Within rev-vdW-DF2//r2SCAN+rVV10, the removal of one surface atom as GeH2(g) on Ge(100)-(2×1):H (one H on each dimer atom) after adsorbing 0.8 HCl per nm² (1.28 nm² cell) (remark: not checked against measurements; a rebuilt layer, which a real surface needn't reach; an upper bound) is found to have a ΔE_rem (minimum over sites found, any ligands supplied by the surface) of 3.25 eV.
The removal of one surface atom as AlCl3(g) on Cl/RuAl(110) with 16.0 Cl atoms nm⁻² adsorbed on the originally clean surface (1.00 nm² cell) was studied in RPBE//r2SCAN+rVV10 (remark: not checked against measurements; a rebuilt layer, which a real surface needn't reach; an upper bound; r2SCAN+rVV10's magnetism here may be an artefact), where its ΔE_rem (minimum over sites found, any ligands supplied by the surface) equals -0.42 eV.
Within RPBE//r2SCAN+rVV10, the removal of one surface atom as Nb(g) on initially bare Nb(110), after adsorbing 9.8 O per nm² (0.92 nm² cell) (remark: not checked against measurements; an upper bound) is found to have a ΔE_rem (minimum over sites found, any ligands supplied by the surface) of 5.93 eV.
The removal of one surface atom as TiF4(g) on rearranged form of fluorinated rutile TiO2(110), with terminal F and bridging F, after replacing 3.5 O per nm² by 2 F each (1.15 nm² cell) was studied in RPBE//r2SCAN+rVV10 (remark: not checked against measurements; a rebuilt layer, which a real surface needn't reach; an upper bound; sensitive to the slab's thickness), where its ΔE_rem (minimum over sites found, any ligands supplied by the surface) equals 0.88 eV.
Within rev-vdW-DF2//r2SCAN+rVV10, the removal of one surface atom as LaCl3(g) on restructured, hydroxylated h-La2O3(0001) surface bearing OH, after uptake of 5.0 HCl molecules per nm² (1.20 nm² cell) (remark: not checked against measurements; a rebuilt layer, which a real surface needn't reach; an upper bound) is found to have a ΔE_rem (minimum over sites found, any ligands supplied by the surface) of 6.00 eV.
The removal of one surface atom as HfCl4(g) on surface of amorphous HfO2, initially clean, with HCl adsorbed at an areal density of 10.0 nm⁻² (1.20 nm² cell) was studied in HSE06//r2SCAN+rVV10 (remark: not checked against measurements; a rebuilt layer, which a real surface needn't reach; an upper bound; one patch of a glass that a learned potential made), where its ΔE_rem (minimum over sites found, any ligands supplied by the surface) equals 1.30 eV.
The removal of one surface atom as GaCl3(g) on initially bare (110)-oriented GaAs after a surface uptake of 4.4 × 10¹⁴ HCl/cm² (1.35 nm² cell) was studied in HSE06//r2SCAN+rVV10 (remark: not checked against measurements; an upper bound), where its ΔE_rem (minimum over sites found, any ligands supplied by the surface) equals 3.02 eV.
The removal of one surface atom as GaCl3(g) on Cl/In0.5Ga0.5As(110) with 2.7 Cl atoms nm⁻² adsorbed on the originally clean surface (1.46 nm² cell) was studied in RPBE//r2SCAN+rVV10 (remark: not checked against measurements; a rebuilt layer, which a real surface needn't reach; an upper bound; the alloy is an ordered stand-in), where its ΔE_rem (minimum over sites found, any ligands supplied by the surface) equals 1.44 eV.
The removal of one surface atom as InBr(g) on initially bare InP(110), after adsorbing 2.7 Br per nm² (1.47 nm² cell) was studied in r2SCAN+rVV10 (remark: not checked against measurements; a rebuilt layer, which a real surface needn't reach; an upper bound), where its ΔE_rem (minimum over sites found, any ligands supplied by the surface) equals 2.67 eV.
Within HSE06//r2SCAN+rVV10, the removal of one surface atom as H2O(g) on amorphous Si2N2O functionalized with 1.7 NH2, 3.4 OH and 3.4 NH nm⁻², plus 5.1 adsorbed HCl nm⁻² (1.18 nm² cell) (remark: not checked against measurements; a rebuilt layer, which a real surface needn't reach; an upper bound; one patch of a glass that a learned potential made; the starting surface has a lower form) is found to have a ΔE_rem (minimum over sites found, any ligands supplied by the surface) of 2.04 eV.
Within HSE06//r2SCAN+rVV10, the removal of one surface atom as SiCl(g) on Cl/Si0.5Ge0.5(100)-p(2×2) (buckled dimers) at 6.5 Cl nm⁻², from the clean surface (1.23 nm² cell) (remark: not checked against measurements; an upper bound; one random arrangement of the alloy) is found to have a ΔE_rem (minimum over sites found, any ligands supplied by the surface) of 5.25 eV.
Within r2SCAN+rVV10, the removal of one surface atom as H2O(g) on initially bare bixbyite Y2O3(111) surface at an adsorbed HBr coverage of 9.3 nm⁻² (1.94 nm² cell) (remark: not checked against measurements; a rebuilt layer, which a real surface needn't reach; an upper bound) is found to have a ΔE_rem (minimum over sites found, any ligands supplied by the surface) of 0.74 eV.
Within rev-vdW-DF2//r2SCAN+rVV10, the removal of one surface atom as IrF6(g) on Ir(111)-(2×2)-O (0.25 ML O in fcc hollows) with 23.6 F per nm² adsorbed (1.02 nm² cell) (remark: not checked against measurements; a rebuilt layer, which a real surface needn't reach; an upper bound) is found to have a ΔE_rem (minimum over sites found, any ligands supplied by the surface) of 1.43 eV.
Within rev-vdW-DF2//r2SCAN+rVV10, the removal of one surface atom as CoCl3(g) on Cl adsorbed on clean Co(0001), coverage 4.8 nm⁻² (0.63 nm² cell) (remark: not checked against measurements; an upper bound) is found to have a ΔE_rem (minimum over sites found, any ligands supplied by the surface) of 6.81 eV.
Within RPBE//r2SCAN+rVV10, the removal of one surface atom as NF3(g) on initially bare HfN(100), after adsorbing 19.6 F per nm² (0.81 nm² cell) (remark: not checked against measurements; a rebuilt layer, which a real surface needn't reach; an upper bound; its electronic state is in doubt; the slab may be too thin) is found to have a ΔE_rem (minimum over sites found, any ligands supplied by the surface) of 15.13 eV.
Within HSE06//r2SCAN+rVV10, the removal of one surface atom as SiCl4(g) on Cl adsorbed on clean Si(111)-2×2 (adatom and rest-atom structure), 5.2 atoms/nm² (1.53 nm² cell) (remark: not checked against measurements; a rebuilt layer, which a real surface needn't reach; an upper bound) is found to have a ΔE_rem (minimum over sites found, any ligands supplied by the surface) of 4.80 eV.